DFT results

clean Ir(111), surface Ir atom (bonded to 9 Ir, and to C of the adsorbate; 0.2 Å above the adsorbate-free surface's top heavy atom; one of 2 alike) beside reacted CoCp(CO)2 (split into C5H5Co (on Ir) and 2 × CO (on Ir)), coverage 0.98 per nm² by PBEsol ΔSCF on r2SCAN+rVV10 geometries (remark: its lab check passed, but had no case like this; other products may be lower) → BE(Ir 4f7/2) relative to the Fermi edge with single-line experimental calibration 61.05 eV, Ir 4f7/2 binding energy shift relative to the substrate peak 0.24 eV